Computed values

| Crystal | Symmetry | System | Method | V/N [A^3/atom] |
|---|---|---|---|---|
| Pb2STe | P4/nmm | at 3 GPa | LDA | 27.1 |